Calculated properties

DFT-PBE predicts that Rb2MnTe2 (Ibam) has a largest spin moment on one atom of 4.821 μB.
DFT (LDA) gives spinel Mg2VO4 (+3.6% [001]/[110] shear strain) a largest spin moment on one atom of 0.919 μB, an energy relative to the unstrained cell of 3.629 meV/atom and a shear stress of 3.308 GPa.
PBE+U gives Pb2ZrCrO6 (Pmm2) a largest spin moment on one atom of 2.110 μB.
DFT-HSE06 gives CuZnO2 (P3m1) a largest spin moment on one atom of 0.790 μB.